Calculations on a RuAl(110)/Pca2_1-Hf0.5Zr0.5O2(001)/RuAl(110) heterostructure under short-circuit boundary conditions (8 cation planes thick, ordered alloy, CsCl-type RuAl strained to fit the film, abrupt single-domain model, polarization counted from cubic fluorite, with 1/2 O added for each outermost cation at its top interface, polarized away from the top interface, at the interface that the polarization points away from) with r2SCAN+rVV10 (remark: not checked against measurements) yield a distance from the film's outermost cations to the electrode's first plane of 2.84 Å, a buckling of the electrode's first plane of 0.69 Å, a Bader charge of the nearer half of the electrode of 8.68 e/nm², a mean Bader charge of the film's outermost O of -1.39 e and a greatest height of the film's O beyond its outermost cations of 1.75 Å.